Within hybrid DFT (HSE06), Ba4CuAuSb2 [P4/mmm] is found to have a ρ of 6.201 g/cc, an average nearest-neighbour interatomic distance of 3.577 Å, an a of 5.840 Å, a cell length c of 8.269 Å and a mean distance between the antimony site and the 8 closest atoms of 3.578 Å.
PtCu [Cmmm] was studied in DFT (r2SCAN), where its ρ equals 15.86 g/cc, its average nearest-neighbour interatomic distance equals 2.592 Å, its a equals 5.374 Å, its b-axis lattice constant equals 14.79 Å, its cell length c equals 2.725 Å and its shortest interatomic distance involving Pt equals 2.611 Å. When PtCu (hongshiite, R-3m) is measured, the density is 15.75 g/cm³.
Mg2La2Pt3 [R-3m] was studied in DFT (r2SCAN), where its ρ equals 9.473 g/cc, its average nearest-neighbour interatomic distance equals 2.735 Å, its a equals 5.030 Å, its cell length c equals 21.88 Å and its mean distance between the lanthanum site and the 13 closest atoms equals 3.283 Å.
Within DFT-PBEsol, SnNiIn2 [P3m1] is found to have a ρ of 7.850 g/cc, an average nearest-neighbour interatomic distance of 2.737 Å, an a of 3.417 Å, a cell length c of 8.512 Å and a mean distance between the tin site and the 12 closest atoms of 3.168 Å.
GdY3Ga4O12 [Pm] was studied in DFT-PBEsol, where its ρ equals 6.764 g/cc, its average nearest-neighbour interatomic distance equals 2.031 Å, its a equals 5.253 Å, its b-axis lattice constant equals 7.549 Å, its cell length c equals 5.540 Å and its cell angle beta (conventional cell) equals 90.03 °.
Within DFT (r2SCAN), MnAu3Cd [P21/m] is found to have a ρ of 14.33 g/cc, an average nearest-neighbour interatomic distance of 2.815 Å, an a of 4.953 Å, a b-axis lattice constant of 4.837 Å, a cell length c of 7.743 Å and a cell angle beta (conventional cell) of 108.6 °.
Fe5Pt4Mn [Pmmm] was studied in DFT-PBEsol, where its ρ equals 14.27 g/cc, its average nearest-neighbour interatomic distance equals 2.579 Å, its a equals 2.668 Å, its b-axis lattice constant equals 3.655 Å, its cell length c equals 13.30 Å and its mean distance between the manganese site and the 12 closest atoms equals 2.588 Å.
Ti3Cu5 [Cmmm] was studied in DFT-PBEsol, where its ρ equals 7.169 g/cc, its average nearest-neighbour interatomic distance equals 2.549 Å, its a equals 5.893 Å, its b-axis lattice constant equals 8.529 Å, its cell length c equals 4.252 Å and its mean first-shell distance at the Cu site equals 2.724 Å.